double perovskite LiLa2NbO6 by r2SCAN+U -> four-phonon contribution to the total scattering rate of heat-carrying phonons at 300 K (BTE, r2SCAN+U) 8.5 %